DFT results

PBEsol on HSE06 geometries gives substitutional B on the Hf site in monoclinic HfO2 (charge 0, spin 1/2, about C1 symmetry, nucleus: O with 3 Hf at 2.05 to 2.10 Å, 2.83 Å from the atom with the most spin) a Fermi contact hyperfine coupling a_iso of ¹⁷O of -4.28 MHz, an anisotropic ¹⁷O hyperfine coupling constant b (A∥ = a + 2b) of -4.15 MHz, an e²qQ/h for ¹⁷O of 0.93 MHz and an atomic spin population (Voronoi partitioning) of 0.024 electrons.
r2SCAN on HSE06 geometries predicts that a complex of substitutional F on the O site and substitutional Ge on the Si site in low quartz (SiO2) (charge 0, spin 1/2, about C1 symmetry, nucleus: O with 2 Si at 1.61 to 1.62 Å, 2.8 Å from the atom with the most spin) (remark: in a test radical the isotropic part was over 25% off the all-electron value) has a Fermi contact hyperfine coupling a_iso of ¹⁷O of -67.2 MHz and an anisotropic ¹⁷O hyperfine coupling constant b (A∥ = a + 2b) of -9.18 MHz.
DD-PBE0 on HSE06 geometries predicts that Ge on Al's site in alpha-Al2O3 in R-3c (charge 0, spin 1/2, about C3 symmetry, nucleus: O with 3 Al at 1.84 to 1.96 Å and 1 Ge at 1.97 Å, 1.97 Å from the atom with the most spin, mean of 3 alike) (remark: this charge is never the stable one) has a Fermi contact hyperfine coupling a_iso of ¹⁷O of -141 MHz, an anisotropic ¹⁷O hyperfine coupling constant b (A∥ = a + 2b) of -20.9 MHz, an e²qQ/h for ¹⁷O of 2.58 MHz and an atomic spin population (Voronoi partitioning) of 0.123 electrons.